First-principles data

| Formula | Symmetry | Theory | Maximum local magnetic moment [Bohr magnetons] | μ_0M_s [T] | Magnitude of the spin polarization at the Fermi level [%] | Ferromagnetic stabilization energy relative to the lowest competing magnetic order [meV per magnetic atom] |
|---|---|---|---|---|---|---|
| Mn2NiPdAs2 | P4/nmm | r2SCAN meta-GGA | 4.08 | 1.03 | 77 | 15 |
| CrIr3 | P63/mmc | r2SCAN meta-GGA | 1.93 | 0.21 | 45 | 34 |